First-principles data

Within RPBE + Boltzmann transport with electron-phonon scattering, Rh (Fm3̄m) (remark: the same calculation in r2SCAN missed its lab check on Hall coefficients for a constant mean free path) is found to have an ordinary weak-field Hall coefficient at 295 K (negative if electron-like) of 0.750 ×10⁻¹⁰ m³/C and a phonon-limited Hall mobility at 295 K of 15 cm²/(V s).